Calculated properties

| crystal | space group | method | remark | highest-frequency Γ mode without LO–TO splitting [cm-1] |
|---|---|---|---|---|
| Ta2WCN2 | Amm2 | MACE-MPA-0 (machine-learned potential) | without LO-TO splitting | 504 |
| MnFe2Co2 | C2/m | PET-OMat-S (machine-learned potential) | without LO-TO splitting | 296 |
| Al2AsSb | P3m1 | GGA-PBEsol | without LO-TO splitting | 354 |